With r2SCAN, we obtain for F on O's site in amorphous InGaZnO4 (cooled at 3 K/ps) (at an O site originally bonded to Zn at 1.96 Å, Ga at 2.02 Å, In at 2.19 Å, In at 2.26 Å, Fermi level at the conduction band minimum, against ½F2 and ½O2) (remark: a learned potential made the glass; not checked against measurements; one site in one model) a formation energy in charge state +1 of -0.85 eV. Calculations on interstitial B at the coincidence interface of Si-terminated CoSi2(111) with Ti(0001) (one solute atom per 0.86 nm², matched at 7:12 surface cells, rotated by 10.9°, Ti strained by -2.2% and -2.2%) with r2SCAN (remark: not checked against measurements; an idealized interface, with no sites tried inside the Ti; the partner has distorted; the fracture surfaces are metastable; the host has moments that may be an artifact; the interface was relaxed in a higher electronic state; the conductor would break within itself first) yield a free-surface segregation energy from an interstitial site in bulk CoSi2 (negative if bound) (solute on the Ti fracture surface) of -3.56 eV. With r2SCAN+rVV10, we obtain for the band of the bend of OH bonded to two Al (mixed with the bend of OH bonded to two Al and Mo; the 2nd highest in wavenumber of 4 such; 2 modes per cell) at the reacting site after the step O-H* + MoOCl4 → O-MoOCl3* + HCl on hydroxylated α-Al2O3(0001), with 15.3 bridging OH per nm² (1.4 nm² cell) (remark: the product may have lower forms) a participation of the named motion in the band of 67 %. With binary-encounter-Bethe (BEB) theory on Hartree-Fock orbitals with an ωB97M-V threshold, we obtain for gaseous GeCl2Br2 (name: dibromodichlorogermane) (remark: not checked against measurements) a total electron-impact ionization cross section Q_ion(12 eV) of 0.125 Å², a total electron-impact ionization cross section Q_ion(15 eV) of 1.94 Å², a total electron-impact ionization cross section Q_ion(20 eV) of 6.08 Å², a total electron-impact ionization cross section Q_ion(30 eV) of 11.4 Å², a total electron-impact ionization cross section Q_ion(50 eV) of 15.3 Å² and a total electron-impact ionization cross section Q_ion(70 eV) of 15.9 Å².